crystal; case; method; remark; result
Si dangling bond (backed by three O) with added O near the interface of SiO2 on Si0.5Ge0.5(001) strained to Si; at a depth of 3.2 Å in amorphous SiO2 from interface 2; HSE06; "one site in one model; the passivant also bonds to other atoms"; "net magnetic moment (spin only) in charge state -1 0.00 Bohr magnetons; shortest interatomic distance from the O atom to a bonded neighbour, Si, charge state -1 1.598 Å; IAO charge on the oxygen atom (q = -1) -0.93 e"
interstitial O in the near-interface region of the Al2O3/As-terminated In0.5Ga0.5As(001) system; 3.1 Å into the In0.5Ga0.5As from interface 1, the upper As-terminated (001) face of In0.5Ga0.5As against Al2O3, bonded to 1 As + 1 Ga at charge 0, bonded to 1 Al + 1 Ga at charge -2; HSE06; one site in one model; "net magnetic moment (spin only) in charge state 0 0.00 Bohr magnetons; shortest interatomic distance from the O atom to a bonded neighbour, As, charge state 0 1.762 Å; IAO charge on the oxygen atom (q = 0) -0.81 e"
a Ga vacancy with added 2 H near the interface of pseudomorphic Al0.25Ga0.75N on GaN(0001); 4.2 Å into the Al0.25Ga0.75N from interface 1, the Ga face, (0001), of GaN against Al0.25Ga0.75N; HSE06; one site in one model; net magnetic moment (spin only) in charge state -1 0.00 Bohr magnetons
an Al dangling bond (backed by three N) with Si in place of the Al near the interface of Si3N4 on the polar faces of Al0.25Ga0.75N; 0.7 Å into the Al0.25Ga0.75N from interface 1, the metal face, (0001), of Al0.25Ga0.75N against Si3N4; HSE06; one site in one model; "net magnetic moment (spin only) in charge state -2 0.00 Bohr magnetons; shortest interatomic distance from the Si atom to a bonded neighbour, N, charge state -2 1.843 Å; IAO charge on the silicon atom (q = -2) 0.64 e"